Crystal; Space group; Method; Result
wurtzite-derived zinc silicon nitride; -; HSE06; formation energy -0.88 eV per atom
CoP; Pnma; optB88-vdW; spin moment of Co 0.00 μB